Calculated properties

PBEsol (partly with r2SCAN force constants) + T-matrix and Boltzmann transport gives a substitutional tin impurity at the carbon site in 3C-SiC (space group F-43m) (charge state +2, 2 unpaired electrons, free-carrier scattering neglected, defect concentration 1 × 10²⁰ cm⁻³) (remark: the same calculation in r2SCAN missed its lab check on dopants that give free carriers; the defect's scattering is probably a little low; leaves out scattering by the defect's spin or reorientation; rough, as its electronic state depends on the k-points) a mean phonon-defect scattering rate (2 THz) of 4.2 ns⁻¹, a mean phonon-defect scattering rate (3 THz) of 630 ns⁻¹, a mean phonon-defect scattering rate (4 THz) of 130 ns⁻¹, a mean phonon-defect scattering rate (6 THz) of 160 ns⁻¹, a mean phonon-defect scattering rate (8 THz) of 200 ns⁻¹ and a mean phonon-defect scattering rate (12 THz) of 160 ns⁻¹.